First-principles data

With PBEsol, we obtain for a 1T-SnS2-monolayer-supported Sb4 cluster (lowest-energy structure found, unreacted with the surface) (remark: the same calculation in r2SCAN+rVV10 missed its lab check; a cluster changed between flat and heaped in this method; the flat form isn't level) an energy released per atom when isolated adatoms aggregate into the cluster (positive if exothermic) of 1.13 eV, a detachment energy of one atom to an isolated adatom of 1.78 eV, a cluster binding energy per atom with respect to atoms in vacuum (> 0 if bound) of 2.68 eV and an energy to split into supported clusters of 2 and 2 atoms of 2.51 eV.
With r²SCAN+rVV10, we obtain for the band of the O-H stretch of hydrogen-bonded OH bonded to Si (the higher in wavenumber of 2 such; one mode per cell) at the reacting site before the step Zr-O-H* + HfCl4 → Zr-O-HfCl3* + HCl (earlier: ZrCl4 binds at O-H and loses Cl as HCl, then H2O replaces the grafted group's Cl with OH, releasing HCl (three times)) on OH-terminated α-cristobalite SiO2(101) with 4.9 single Si-OH groups per nm² (simulation cell of 1.6 nm²) (remark: such values missed their lab check in r2SCAN+rVV10) a vibrational frequency in the harmonic approximation of 3370 cm⁻¹ and a harmonic frequency ω of the deuterated analog (D for H) of 2462 cm⁻¹.
With HSE06 on r²SCAN geometries, we obtain for an O atom (bonded to 1 In and 2 Zn; 3.04 Å from the defect) at an O vacancy (charge +2; the missing O was bonded to 2 In and 2 Zn; nearest metals Zn at 2.1 Å, In at 2.3 Å, In at 2.3 Å, Zn at 2.4 Å and Zn at 3.5 Å) in amorphous In-Ga-Zn oxide (In:Ga:Zn = 2:1:3) (remark: such values missed their lab check; a learned potential made the glass) a nuclear quadrupole coupling constant C_Q of ¹⁷O of 5.23 MHz.
Calculations on the band of the O-H stretch of weakly hydrogen-bonded OH bonded to two Zn (one mode per cell) at the reacting site after the step O-H* + TiCl4 → O-TiCl3* + HCl on amorphous InGaZnO4 with 6.9 OH per nm² (1.2 nm² cell) with rev-vdW-DF2 (remark: not checked against measurements; one small patch, and a learned potential made the glass; the product may have lower forms) yield an infrared band strength per cell for out-of-plane polarisation of 22 km/mol.
Calculations on a Zn atom (bonded to 4 O at 1.93 to 1.99 Å) (the higher in coupling of 2 such) in amorphous ternary oxide containing indium and zinc in a mole ratio of 1 to 5 (non-defective cell, melt-quench realization 4) with r²SCAN with semicore states (remark: such values missed their lab check; a learned potential made the glass) yield a ⁶⁷Zn C_Q of 13.1 MHz.
With r²SCAN, we obtain for O at an interstitial site adjacent to F at an interstitial site in zinc-blende Si0.5Ge0.5 (an ordered alloy, charge +1, Cs symmetry, local vibrational mode: the 2nd highest of 5, mainly a stretch of Si-F) a fraction of the mode's kinetic energy localized on the defect's F atom of 0.63, a squared amplitude of the normalized mass-weighted eigenvector on a Si atom 1.61 Å from the defect O of 0.35 and a vibration angle of the defect's F atom from a ⟨110⟩ direction of 4 °.
With r²SCAN, we obtain for an In atom (bonded to 5 O; 3.81 Å from the defect) at an O vacancy (charge 0; the missing O was bonded to 3 In and 1 Zn; nearest metals In at 1.7 Å, In at 2.2 Å, Zn at 2.3 Å, In at 2.7 Å and Zn at 3.4 Å) in amorphous In-Zn oxide (In:Zn = 2:1) (remark: such values missed their lab check, which had only other elements; a learned potential made the glass; it may ionize in a larger cell) a quadrupole coupling constant C_Q of ¹¹⁵In of -137 MHz and an asymmetry parameter η of the electric field gradient tensor of 0.80.
Calculations on a Ga atom (bonded to 5 O; 2.39 Å from the defect) at interstitial H (charge +1; as a hydroxyl; nearest metals Ga at 2.4 Å, Ga at 2.5 Å, Ga at 2.9 Å, In at 3.0 Å and Ga at 3.1 Å) in amorphous ternary oxide containing indium and gallium in a mole ratio of 1 to 5 with r²SCAN (remark: such values missed their lab check; a learned potential made the glass; includes a lasting rearrangement of the glass) yield a ⁷¹Ga quadrupole coupling constant (C_Q) of -21.0 MHz and an asymmetry parameter η of the electric field gradient tensor of 0.76.
With optB88-vdW//rev-vdW-DF2, we obtain for the reaction MoO2F2* → MoOF2* + O* on Mo(110) precovered with 10.7 NH per nm² (1.12 nm² cell) (remark: the same calculation in rev-vdW-DF2 missed its lab check on clean surfaces' barriers; the barrier may be too high, as the path starts above the reactants' lowest state; the saddle has no imaginary mode on a rigid slab; the layer rearranges into a higher form than its reference, and a lower one may exist; the saddle is mainly another motion than the bond's breaking) a TS energy vs. gas-phase reactant of -2.01 eV.
With rev-vdW-DF2//r²SCAN+rVV10, we obtain for the ligand transfer Cl* + Hacnac → acnac* + HCl (acnac = 4-iminopent-2-en-2-olate), which hands acnac to a top Mg atom (originally bonded to 5 Cl) on MgCl2(10-14) surface (cell area 1.56 nm²) (remark: r2SCAN+rVV10 missed its lab check on barriers) an activation energy from the adsorbed state of 1.67 eV, a saddle-point energy relative to the separated reactants of 0.29 eV and an E_TS − E_products(ads) of 0.12 eV.
Calculations on Ge migration by the vacancy mechanism in Re [P63/mmc] (on Re's site, paired with a vacancy of Re) with r²SCAN yield a Bader charge on Ge at the saddle point of -0.16 e, a μ(Ge) at the transition state of 0 Bohr magnetons, a relaxation volume at the saddle point of -3.5 Å^3 and a shortest Ge–Re separation in the transition-state geometry of 2.59 angstrom.
Calculations on Si on Al's site next to a vacancy of O in θ-Al2O3 [C2/m] (charge 0, spin 1/2, on the Al site with 4 O at a mean 1.77 Å and the O site with 3 Al at a mean 1.79 Å, about C1 symmetry) with PBEsol on HSE06 geometries yield a total net spin on aluminum atoms of 0.51 electrons, a total net spin on oxygen atoms of 0.33 electrons and a total net spin on silicon atoms of 0.16 electrons.